Simulation summary

According to LAK on r2SCAN geometries, an O atom (bonded to 1 Ga and 3 Zn; 3.74 Å from the defect) at an O vacancy (charge +2; the missing O was bonded to 1 In, 1 Ga and 1 Zn; nearest metals In at 1.8 Å, Zn at 2.1 Å, Ga at 2.5 Å, Zn at 2.8 Å and Zn at 3.1 Å) in low-density non-crystalline InGaZnO4 (mass density 5.24 g/cm³) (remark: such values missed their lab check; a learned potential made the glass; includes a lasting rearrangement of the glass) has a ¹⁷O quadrupolar coupling constant C_Q of 1.65 MHz.